DFT results

HSE06 hybrid DFT run on Ba2UMnS6 (Fm-3m) finished: theoretical VBM–CBM gap = 1.28 eV
rev-vdW-DF2 run on Ga8TeSe4S3 (P3m1) (remark: doubtful: the gap is so narrow that the bands may be crossed or inverted) finished: theoretical VBM–CBM gap = 0.13 eV
r2SCANh run on AsCl5 (C2/m) finished: theoretical VBM–CBM gap = 2.20 eV
WC run on V5Pd (C2/m), -1.5% equibiaxial strain in (001) finished: theoretical VBM–CBM gap = 0.00 eV
DD-RSH-CAM run on HgInTeI (P3m1), -0.8% equibiaxial strain in (0001) finished: theoretical VBM–CBM gap = 1.87 eV
r2SCAN+SOC run on AuCu3-type LuGa3, fixed UGa3 cell finished: theoretical VBM–CBM gap = 0.00 eV [measured: unstrained LuGa3 (Pm-3m): band gap 0 eV (a metal, no gap)]
PBEsol+DMFT run on NbSbTe (P4/nmm), on the lattice of PuSbTe finished: theoretical VBM–CBM gap = 0.00 eV
HSE06 hybrid DFT run on LuScMn4C4 (F222), +3.6% equibiaxial strain in (001) finished: theoretical VBM–CBM gap = 0.00 eV
HSE06 hybrid DFT run on TaMoN2 (Pmm2), Pmm2-ordered, unlike-pair fraction 17% finished: theoretical VBM–CBM gap = 0.00 eV
DD-r2SCANH run on Si4H8N2S2 (C2/c), -3% biaxial strain in the (100) plane, other dimensions held finished: theoretical VBM–CBM gap = 5.60 eV
mBJ run on In2Si2O7 (P21/c) finished: theoretical VBM–CBM gap = 5.03 eV
DFT-LDA run on HfTa (Pm-3m) finished: theoretical VBM–CBM gap = 0.00 eV
DFT-LDA run on Ta4Ru2NiAl9 (P4mm), -1.5% equibiaxial strain in (001) finished: theoretical VBM–CBM gap = 0.00 eV
r2SCAN meta-GGA run on CaIn2Te4 (I422) finished: theoretical VBM–CBM gap = 1.04 eV
HSE06 hybrid DFT run on K2TiN2 (P-3m1), -1.2% equibiaxial strain in (0001) finished: theoretical VBM–CBM gap = 0.00 eV
PBEsol+SOC run on Cu7Ge (Fm-3m) finished: theoretical VBM–CBM gap = 0.00 eV
r2SCAN meta-GGA run on Hf2SiNi4Ge4 (Immm) finished: theoretical VBM–CBM gap = 0.00 eV
HSE06 hybrid DFT run on K2ZrPoO6 (Fm-3m) finished: theoretical VBM–CBM gap = 2.08 eV
HSE06 hybrid DFT run on GaB4NP4 (R3m) finished: theoretical VBM–CBM gap = 0.00 eV
HISS run on AuCu2Sn4 (C2/m) finished: theoretical VBM–CBM gap = 0.00 eV
DFT (PBEsol) run on Ca2CdPBi (Cmc21), -1.5% axial strain in the [100] direction finished: theoretical VBM–CBM gap = 0.00 eV
HSE12s run on NbPd2 (Immm), P = 9 GPa finished: theoretical VBM–CBM gap = 0.00 eV
HSE06 hybrid DFT run on CsCl-type USb finished: theoretical VBM–CBM gap = 0.00 eV [measured: USb (NaCl type, Fm-3m): band gap 0 eV (metallic, no gap)]
PBEsol+DMFT run on V3S3Se2Te (P3m1) finished: theoretical VBM–CBM gap = 0.00 eV